HSE06 hybrid DFT predicts that AlMo<sub>4</sub> (I4/m, #87) has a c<sub>33</sub> of 419.0 GPa, a c<sub>44</sub> of 134.3 GPa, a ν<sub>H</sub> of 0.279, a longitudinal acoustic velocity (polycrystalline average) of 6.789 km s⁻¹, a polycrystalline transverse sound velocity of 3.756 km s⁻¹ and a Debye temperature (elastic) of 502.8 K.
GGA-PBEsol predicts that Ti<sub>2</sub>Mo<sub>2</sub>Pt (I4/mmm, #139) has a c<sub>33</sub> of 361.9 GPa, a c<sub>44</sub> of 88.63 GPa, a Drude plasma energy ħω_p averaged over directions of 4.544 eV, an intraband plasma energy for polarisation parallel to the basal plane of 4.940 eV, an intraband plasma energy for polarisation parallel to the c axis of 3.625 eV and a ⟨ρλ⟩ (orientational average) of 12.11 10⁻¹⁶ Ω m².
DFT-LDA predicts that BeLiVO<sub>4</sub> (I-4, #82) has a c<sub>33</sub> of 112.9 GPa, a c<sub>44</sub> of 46.50 GPa, a ν<sub>H</sub> of 0.237, a longitudinal acoustic velocity (polycrystalline average) of 6.368 km s⁻¹, a polycrystalline transverse sound velocity of 3.736 km s⁻¹ and a Debye temperature (elastic) of 562.8 K.
GGA-PBEsol predicts that Mg<sub>2</sub>CdZnS<sub>4</sub> (R3m, #160) has a c<sub>33</sub> of 150.4 GPa, a c<sub>44</sub> of 46.49 GPa, a ν<sub>H</sub> of 0.275, a longitudinal acoustic velocity (polycrystalline average) of 5.850 km s⁻¹, a polycrystalline transverse sound velocity of 3.257 km s⁻¹ and a Debye temperature (elastic) of 415.4 K.
HSE06 hybrid DFT predicts that Hf<sub>2</sub>V<sub>3</sub>Pt (R-3m, #166) has a c<sub>33</sub> of 339.8 GPa, a c<sub>44</sub> of 91.80 GPa, a ν<sub>H</sub> of 0.315, a longitudinal acoustic velocity (polycrystalline average) of 5.015 km s⁻¹, a polycrystalline transverse sound velocity of 2.607 km s⁻¹ and a Debye temperature (elastic) of 343.4 K.
HSE06 hybrid DFT gives NbAgAu (P6<sub>3</sub>/mmc, #194) a c<sub>33</sub> of 403.4 GPa, a c<sub>44</sub> of 40.24 GPa, a ν<sub>H</sub> of 0.317, a longitudinal acoustic velocity (polycrystalline average) of 4.516 km s⁻¹, a polycrystalline transverse sound velocity of 2.339 km s⁻¹ and a Debye temperature (elastic) of 302.7 K.
PBEsol+D3(BJ) gives Ca3BPO3 (P63/mmc) a c<sub>33</sub> of 112.7 GPa, a c<sub>44</sub> of 39.34 GPa, a ν<sub>H</sub> of 0.223, a longitudinal acoustic velocity (polycrystalline average) of 7.222 km s⁻¹, a polycrystalline transverse sound velocity of 4.314 km s⁻¹ and a Debye temperature (elastic) of 568.5 K.
r2SCAN meta-GGA predicts that Ga<sub>4</sub>AsSb<sub>3</sub> (P-4m2, #115) has a c<sub>33</sub> of 92.54 GPa, a c<sub>44</sub> of 46.02 GPa, a ν<sub>H</sub> of 0.237, a Vickers hardness (empirical model) of 5.583 GPa, a longitudinal acoustic velocity (polycrystalline average) of 4.424 km s⁻¹ and a polycrystalline transverse sound velocity of 2.599 km s⁻¹.
GGA-PBEsol gives Ta<sub>5</sub>Rh (P4/mmm, #123) a c<sub>33</sub> of 308.3 GPa, a c<sub>44</sub> of 80.13 GPa, a Drude plasma energy ħω_p averaged over directions of 5.788 eV, an intraband plasma energy for polarisation parallel to the basal plane of 6.379 eV, an intraband plasma energy for polarisation parallel to the c axis of 4.373 eV and a ⟨ρλ⟩ (orientational average) of 8.758 10⁻¹⁶ Ω m².
HSE06 hybrid DFT gives Y4InAl (P-6m2) a c<sub>33</sub> of 100.8 GPa, a c<sub>44</sub> of 41.04 GPa, a ν<sub>H</sub> of 0.302, a longitudinal acoustic velocity (polycrystalline average) of 4.300 km s⁻¹, a polycrystalline transverse sound velocity of 2.289 km s⁻¹ and a Debye temperature (elastic) of 251.8 K.
GGA-PBEsol predicts that BaSrPd<sub>2</sub>Ga<sub>2</sub> (P-3m1, #164) has a c<sub>33</sub> of 55.70 GPa, a c<sub>44</sub> of 12.93 GPa, a Drude plasma energy ħω_p averaged over directions of 4.449 eV, an intraband plasma energy for polarisation parallel to the basal plane of 5.027 eV, a ⟨ρλ⟩ (orientational average) of 15.92 10⁻¹⁶ Ω m² and a ρλ figure of merit for basal-plane transport of 13.21 10⁻¹⁶ Ω m².
GGA-PBEsol predicts that RuIrNi2Si8 (P4/mmm) has a c<sub>33</sub> of 230.1 GPa, a c<sub>44</sub> of 85.62 GPa, a ν<sub>H</sub> of 0.365, a longitudinal acoustic velocity (polycrystalline average) of 6.213 km s⁻¹, a polycrystalline transverse sound velocity of 2.861 km s⁻¹ and a Debye temperature (elastic) of 398.3 K.
GGA-PBEsol gives TlGeGaF<sub>6</sub> (P3, #143) a c<sub>33</sub> of 17.22 GPa, a c<sub>44</sub> of 10.47 GPa, a ν<sub>H</sub> of 0.306, a longitudinal acoustic velocity (polycrystalline average) of 2.583 km s⁻¹, a polycrystalline transverse sound velocity of 1.366 km s⁻¹ and a Debye temperature (elastic) of 176.6 K.
GGA-PBEsol predicts that Mg<sub>2</sub>PtSn (P6<sub>3</sub>/mmc, #194) has a c<sub>33</sub> of 170.2 GPa, a c<sub>44</sub> of 37.68 GPa, a ν<sub>H</sub> of 0.309, a longitudinal acoustic velocity (polycrystalline average) of 4.323 km s⁻¹, a polycrystalline transverse sound velocity of 2.273 km s⁻¹ and a Debye temperature (elastic) of 282.0 K.
GGA-PBEsol predicts that Ga<sub>2</sub>Al<sub>2</sub>P<sub>3</sub>N (R3m, #160) has a c<sub>33</sub> of 212.6 GPa, a c<sub>44</sub> of 44.03 GPa, a ν<sub>H</sub> of 0.282, a Vickers hardness (empirical model) of 7.542 GPa, a longitudinal acoustic velocity (polycrystalline average) of 6.841 km s⁻¹ and a polycrystalline transverse sound velocity of 3.767 km s⁻¹.
GGA-PBEsol gives TaW<sub>2</sub>N<sub>3</sub> (R32, #155) a c<sub>33</sub> of 780.8 GPa, a c<sub>44</sub> of 171.8 GPa, a ν<sub>H</sub> of 0.274, a longitudinal acoustic velocity (polycrystalline average) of 6.487 km s⁻¹, a polycrystalline transverse sound velocity of 3.622 km s⁻¹ and a Debye temperature (elastic) of 552.2 K.